r2SCAN meta-GGA predicts that FrCsKNbO4 in I-4 (remark: doubtful: the cell and its end members may not have kept one structure) has a ΔE_mix vs. I4̄2m FrK₂NbO₄ and I4̄2m FrCs₂NbO₄ of -0.260 meV/atom.